First-principles data

According to GGA-PBEsol, HfSiC2 [Cm, #8] has a mean distance from Hf to its 4 nearest neighbours of 2.156 Å.
According to GGA-PBE, HfSi2N4 [Pm] has a mean distance from Hf to its 4 nearest neighbours of 2.016 Å.
At the r²SCAN level, Sn2HfN4 [P21/m, #11] shows a mean distance from Hf to its 4 nearest neighbours of 2.058 Å.
At the GGA-PBE level, GeHfN2O [Cm, #8] shows a mean distance from Hf to its 4 nearest neighbours of 2.074 Å.
According to LDA, HfSiN2O [Cc, #9] has a mean distance from Hf to its 4 nearest neighbours of 2.036 Å.
At the GGA-PBEsol level, ZrHfSi2C4 [Cm, #8] shows a mean distance from Hf to its 4 nearest neighbours of 2.178 Å and a mean distance from Zr to its 4 nearest neighbours of 2.187 Å.
According to GGA-PBEsol, GeHf2N4 [Pm] has a mean distance from Hf to its 4 nearest neighbours of 2.036 Å.